According to r²SCAN, monoclinic Ga<sub>3</sub>Al<sub>3</sub>As<sub>5</sub>Sb [Cm] (+2% biaxial strain parallel to (001)) has an electron band mass of 0.11 mₑ.
According to r²SCAN, a nanosheet of ordered AlSe<sub>0.75</sub>S<sub>0.25</sub> has an EA of 3.82 eV.
At the EAM (force field) level, monoclinic Au<sub>7</sub>Cu<sub>3</sub> [C2] (+1.5% biaxial strain parallel to (100)) shows a mean atomic volume of 15.0 Å³ per atom.
At the vdW-DF2 level, RbKMg2F6 [Fm-3m] (remark: without LO-TO splitting) shows a highest Γ-point phonon frequency of 456 1/cm.